At the r2SCAN level, monoclinic MnRhTiS₄ (space group #8) (at 300 kelvin) shows a frequency below which heat is carried in 100 nm grains (50%) of 70 cm-1 and a frequency below which heat is carried in 100 nm grains (90%) of 144 cm-1.
According to r2SCAN+rVV10, tetragonal GaPSe₄ (space group #82) (at 600 kelvin) has a frequency below which heat is carried in 100 nm grains (50%) of 41 cm-1 and a frequency below which heat is carried in 100 nm grains (90%) of 95 cm-1.